Simulation summary

orthorhombic CdMg₂CaO₄ [Cmmm, no. 65]
functional: DFT-LDA
remark: doubtful
hole effective mass (harmonic mean over directions): 0.884 mₑ